Simulation summary

r²SCAN+rVV10 gives one Sc atom on free-standing pristine monolayer 1T-HfS2 (at the transition state for passing through) (remark: the spin state depends on the k-mesh) a Hirshfeld moment on Sc of 0.01 μB and a total spin moment of the cell of 1 μB.